r2SCAN predicts that cubic SnMg6O8 (Fm-3m) has a formation energy of -2.75 eV/atom.
r2SCAN gives In3P2As (I4/mmm) a formation energy of -0.10 eV/atom.
r2SCAN predicts that cubic RuNbLiSi (F-43m) has a formation energy of -0.57 eV/atom.
r2SCAN gives tetragonal Al2Ir3Ta (P4/mmm) a formation energy of -0.98 eV/atom.
LDA predicts that orthorhombic Al3Pt3NbTi (Pmm2) (remark: doubtful: it includes the strain energy of another functional's geometry) has a formation energy of -0.68 eV/atom.
MACE-MPA-0 (machine-learned potential) gives orthorhombic Tl2IrPO8 (Cmmm) a formation energy of -1.05 eV/atom.
r2SCAN predicts that orthorhombic Al3B4N5As2 (Imm2) has a formation energy of -0.63 eV/atom.
MS0 gives orthorhombic BiGaAu6 (Pmm2) (remark: doubtful: it includes the strain energy of another functional's geometry) a formation energy of -0.04 eV/atom.
SG4 predicts that hexagonal Zn6La2Ca (P6/mmm) has a formation energy of -0.28 eV/atom.
HSE06 gives Sr2AgAuO4 (C2/m) a formation energy of -1.54 eV/atom.
r2SCAN predicts that tetragonal Cu2AgAsSe4 (P-42m) (remark: doubtful: it relaxed to a cell whose proportions differ from the given one's by over 8%) has a formation energy of 0.01 eV/atom.
GAM gives rhombohedral CoLa2CaO6 (R-3) a formation energy of -2.14 eV/atom.
r2SCAN gives Ag2Al2SeS3 (C2) a formation energy of -0.87 eV/atom.
PET-OMat-S (machine-learned potential) gives Rh6Zn3Al2Ga (Cmmm) a formation energy of -0.72 eV/atom.
PBEsol gives rhombohedral Ni4Ta (R-3m) a formation energy of 0.16 eV/atom.
LDA gives Co2NiIn2 (R3m) (remark: doubtful: it includes the strain energy of another functional's geometry) a formation energy of 0.25 eV/atom.
r2SCAN gives cubic PtAsS (P213) a formation energy of -0.47 eV/atom.
PBEsol predicts that trigonal RuAgNaCl6 (P312) has a formation energy of -0.81 eV/atom.
SevenNet-l3i5 (machine-learned potential) gives Hg3Zn3Se5Te (P3m1) a formation energy of -0.40 eV/atom.
optB88-vdW gives hexagonal TiMoS2Se2 (P-6m2) (remark: doubtful: it includes the strain energy of another functional's geometry) a formation energy of -1.05 eV/atom.
r2SCAN gives tetragonal InCuAg2S4 (I-42m) a formation energy of -0.32 eV/atom.
LDA gives monoclinic C14H24Pb2 (C2/m) (remark: doubtful: it includes the strain energy of another functional's geometry) a formation energy of 0.09 eV/atom.
HSE06 gives trigonal PbGaIO6 (P312) a formation energy of -1.02 eV/atom.
SG4 gives monoclinic Ba2C2Cl (C2/c) (remark: doubtful: it includes the strain energy of another functional's geometry) a formation energy of -0.71 eV/atom.
MACE-MPA-0 (machine-learned potential) gives tetragonal ScLa2O2 (I4/mmm) (remark: doubtful: it relaxed to a cell whose proportions differ from the given one's by over 8%) a formation energy of -2.11 eV/atom.
PET-OMat-S (machine-learned potential) gives Ga3PAs2 (C2/c) a formation energy of -0.01 eV/atom.
BEEF-vdW predicts that monoclinic ReSSe (Cm) (remark: doubtful: it includes the strain energy of another functional's geometry) has a formation energy of -0.22 eV/atom.
SCAN predicts that orthorhombic Hf3SrBa2O9 (Cmmm) (remark: doubtful: it includes the strain energy of another functional's geometry) has a formation energy of -3.76 eV/atom.
LDA gives rhombohedral Pt3Sc2Mg2 (R-3m) (remark: doubtful: it includes the strain energy of another functional's geometry) a formation energy of -0.98 eV/atom.
SCAN predicts that HgCd3S3Te (P3m1) (remark: doubtful: it includes the strain energy of another functional's geometry) has a formation energy of -0.54 eV/atom.
PBEsol gives hexagonal GaCuZr (P63/mmc) a formation energy of -0.48 eV/atom.
PBEsol+D3(BJ) gives monoclinic AlAgCu4 (C2/m) (remark: doubtful: it includes the strain energy of another functional's geometry) a formation energy of -0.06 eV/atom.